DFT results

According to PET-MAD-S 1.6 (machine-learned potential), Ti2NbVN4 [C2/m] has a shear modulus (Hill average) of 142.0 GPa and a Young's modulus (Hill average) of 362.2 GPa.